When Mo at the Σ11 (113)[1-10] STGB in fcc Cu (substituting for Cu, 4.72 solute atoms per nm²) is calculated with DFT (LDA) (remark: the functionals differ on the solute's moment), the μ(Mo solute) is 0.00 Bohr magnetons.